Q: What does HSEsol give for AgMg5 (I4/mcm, #140) (on the lattice of AgIn5)?
A: The density of states within about 0.4 eV of the Fermi energy is 0.348 states/eV per atom.

Task: estimate the PET-MAD-S 1.6 (machine-learned potential) result for Ga4NP2Sb (Pm) (remark: without LO-TO splitting).
Answer: highest phonon wavenumber at q = 0 (without LO–TO splitting) 511 cm^-1

Q: What does MACE-MPA-0 (machine-learned potential) give for NbCo3NiAg (Cc, #9)?
A: The B0 is 202 GPa.

Task: estimate the PBEsol+D3 result for GaAl3P2As2 (C2, #5) (remark: doubtful: it includes the strain energy of another functional's geometry).
Answer: ΔE relative to the Amm2 configuration -0.087 meV per atom

Q: What does TASK give for Ca2TiGeO6 (I4/m, #87)?
A: The calculated Eg is 3.9 eV.

Task: estimate the PET-OMat-S (machine-learned potential) result for Zn2SSe (I41/amd).
Answer: volume per atom 18 Å3/atom

Task: estimate the DFT-PBEsol result for MgCrFe2B4 (Pmmm, #47).
Answer: magnetic moment per atom 0.3 μB per atom

Task: estimate the r2SCAN+rVV10 result for ZnHgS2 (P21/m, #11) (on the lattice of CdHgS2).
Answer: mean distance to the closest neighbouring atom 2.342 Å and mean distance between the zinc site and the 3 closest atoms 2.332 Å

Task: estimate the BEEF-vdW result for Nd2AlNO3 (I4mm).
Answer: E_form -2.8 eV per atom

Q: What does rev-vdW-DF2 give for NbV4Co (F-43m)?
A: The magnetic moment per atom is 0.2 μB per atom.

Q: What does r2SCAN+rVV10 give for Na2TaNbO6 (Imm2, #44) (remark: doubtful: it includes the strain energy of another functional's geometry)?
A: The E_form is -2.8 eV per atom.

Task: estimate the DFT-PBEsol result for GeTi3O8 (P2/m, #10).
Answer: mean distance between the titanium site and the 6 closest atoms 1.953 Å

Q: What does HSE06+D3(BJ) give for C7H9N (Fdd2, #43) (remark: doubtful)?
A: The electron effective mass m* is 2.64 m_e.

Q: What does TPSS give for LiP3O8 (C2/m)?
A: The harmonic average of the effective mass of holes over crystal directions is 1.950 m_e.

Q: What does vdW-DF2 give for Sc3Sn (Pm-3m, #221)?
A: The elastic stiffness coefficient c44 is 30.07 GPa, the Voigt-Reuss-Hill Poisson ratio ν_VRH is 0.317, the longitudinal sound velocity vl (polycrystalline) is 4.616 km/s, the speed of sound (shear waves, polycrystal) is 2.388 km/s and the θD from elastic constants is 276.6 K.

Q: What does AM05 give for ZrMo2Mn (F-43m) (on the lattice of TiMo2Mn)?
A: The density of states within about 0.2 eV of the Fermi energy is 0.713 states/eV per atom, the average vF is 4.301 10⁵ m/s and the maximum atom-resolved spin moment is 0.000 μ_B.